Computed values

non-crystalline InGaZnO4, O atom (bonded to 3 In; to 3 In and 1 Ga without the defect; 3.06 Å from the defect) at an O vacancy (charge +2; the missing O was bonded to 1 In, 1 Ga and 1 Zn; nearest metals Ga at 2.3 Å, In at 2.5 Å, Zn at 2.7 Å, Ga at 2.7 Å and Ga at 3.2 Å)
functional: r2SCAN
remark: not checked against measurements; a learned potential made the glass; without the cell's charged background, about 0.2 eV higher per unit of positive charge; with the core hole its sign may differ
initial-state O 1s binding-energy shift (relative to its element's mean in the defect-free film): 0.03 eV
initial-state O 1s binding-energy shift (relative to the same atom without the defect): 0.04 eV

non-crystalline Ga2O3, O atom (bonded to 4 Ga; 2.74 Å from the defect) at an O vacancy holding two H (charge +2; as one H on metal and a hydroxyl; the missing O was bonded to 3 Ga; nearest metals Ga at 1.8 Å, Ga at 1.9 Å, Ga at 2.2 Å, Ga at 2.8 Å and Ga at 2.9 Å)
functional: r2SCAN
remark: not checked against measurements; a learned potential made the glass; without the cell's charged background, about 0.2 eV higher per unit of positive charge; with the core hole its sign may differ
initial-state O 1s binding-energy shift (relative to its element's mean in the defect-free film): 0.16 eV
initial-state O 1s binding-energy shift (relative to the same atom without the defect): 0.12 eV

amorphous In-Ga-Zn oxide (In:Ga:Zn = 3:1:2), O atom (bonded to 2 In and 2 Zn; 3.02 Å from the defect) at an O vacancy (charge 0; the missing O was bonded to 3 In and 1 Zn; nearest metals Zn at 1.5 Å, In at 2.0 Å, In at 2.4 Å, In at 2.7 Å and In at 3.4 Å)
functional: r2SCAN
remark: not checked against measurements; a learned potential made the glass; includes a lasting rearrangement of the glass; with the core hole its sign may differ
initial-state O 1s binding-energy shift (relative to its element's mean in the defect-free film): 0.23 eV
initial-state O 1s binding-energy shift (relative to the same atom without the defect): -0.23 eV

amorphous In-Ga-Zn oxide (In:Ga:Zn = 2:1:1), O atom (bonded to 4 In; 3.64 Å from the defect) at an O vacancy (charge 0; the missing O was bonded to 1 In and 2 Ga; nearest metals Ga at 1.6 Å, Ga at 1.6 Å, In at 2.1 Å, Zn at 3.2 Å and In at 3.2 Å)
functional: r2SCAN
remark: not checked against measurements; a learned potential made the glass; with the core hole its sign may differ
initial-state O 1s binding-energy shift (relative to its element's mean in the defect-free film): 0.05 eV
initial-state O 1s binding-energy shift (relative to the same atom without the defect): -0.03 eV

amorphous indium zinc oxide with an atomic In:Zn ratio of 5:1, O atom (bonded to 4 In; 3.35 Å from the defect) at an O vacancy holding two H (charge 0; as two H on metals; the missing O was bonded to 3 In; nearest metals In at 2.0 Å, In at 2.1 Å, In at 2.3 Å, In at 2.8 Å and In at 3.3 Å)
functional: r2SCAN
remark: not checked against measurements; a learned potential made the glass; with the core hole its sign may differ
initial-state O 1s binding-energy shift (relative to its element's mean in the defect-free film): 0.03 eV
initial-state O 1s binding-energy shift (relative to the same atom without the defect): -0.02 eV

amorphous indium gallium oxide with an atomic In:Ga ratio of 3:1, O atom (bonded to 4 In; 3.65 Å from the defect) at an O vacancy (charge +2; the missing O was bonded to 3 In and 1 Ga; nearest metals Ga at 1.9 Å, In at 2.3 Å, In at 2.5 Å, In at 2.5 Å and In at 3.4 Å)
functional: r2SCAN
remark: not checked against measurements; a learned potential made the glass; includes a lasting rearrangement of the glass; without the cell's charged background, about 0.2 eV higher per unit of positive charge; with the core hole its sign may differ
initial-state O 1s binding-energy shift (relative to its element's mean in the defect-free film): 0.41 eV
initial-state O 1s binding-energy shift (relative to the same atom without the defect): 0.23 eV

amorphous In-Ga-Zn oxide (In:Ga:Zn = 10:1:1), O atom (bonded to 3 In; 3.45 Å from the defect) at interstitial H (charge -1; as H on metal; nearest metals In at 1.8 Å, In at 1.9 Å, Ga at 3.1 Å, Ga at 3.3 Å and In at 3.3 Å)
functional: r2SCAN
remark: not checked against measurements; a learned potential made the glass; usually not the lowest form at this charge; includes a lasting rearrangement of the glass; without the cell's charged background, about 0.2 eV higher per unit of positive charge; with the core hole its sign may differ
initial-state O 1s binding-energy shift (relative to its element's mean in the defect-free film): -0.61 eV
initial-state O 1s binding-energy shift (relative to the same atom without the defect): -0.18 eV

amorphous In-Ga-Zn oxide (In:Ga:Zn = 1:1:2), O atom (bonded to 2 Ga and 1 Zn; 2.60 Å from the defect) at an O vacancy holding one H (charge +1; as H on metal; the missing O was bonded to 2 Ga and 1 Zn; nearest metals Ga at 1.8 Å, Ga at 2.1 Å, Ga at 3.2 Å, Zn at 3.4 Å and Zn at 3.4 Å)
functional: r2SCAN
remark: not checked against measurements; a learned potential made the glass; includes a lasting rearrangement of the glass; without the cell's charged background, about 0.2 eV higher per unit of positive charge; with the core hole its sign may differ
initial-state O 1s binding-energy shift (relative to its element's mean in the defect-free film): 0.32 eV
initial-state O 1s binding-energy shift (relative to the same atom without the defect): 0.01 eV